{"formula": "Mg₇ReO₆(O₂)₅", "sg": "P1, triclinic", "xc": "r²SCAN", "bulk modulus [GPa]": 120}
{"formula": "Au₂O(SeO₃)₂", "sg": "Pba2, orthorhombic", "xc": "r2SCAN+D4", "bulk modulus [GPa]": 39}